Compound  Symmetry  Functional  Result
AlGeTe3  No. 162  optB86b-vdW  formation energy from the elements -0.24 eV/atom
MgCN2  R-3m  evGW@r2SCAN  theoretical bandgap 7.15 eV
InGa2BSb4  R3m  DFT (LDA)  formation energy from the elements 0.17 eV/atom
SrCuZn2Sn  Imm2  DFT-PBEsol  lowest ω_opt(Γ) (< 0 if imaginary) 80.80 cm⁻¹; λ 0.486; 300 K electron mean free path 6.905 nm